First-principles data

Task: estimate the HSE06 result for a Si vacancy with 4 N in place of 4 C beside it near the interface of SiO2 on the polar faces of 4H-SiC (3.2 Å into the 4H-SiC from interface 1, the Si face, (0001), of 4H-SiC against SiO2) (remark: one site in one model; the defect moves or rebonds away from this site; not checked against measurements).
Answer: passivation reaction energy (negative if exothermic) exchanging atoms with N2 molecules and graphite (Fermi level at mid-gap of 4H-SiC) -12.13 eV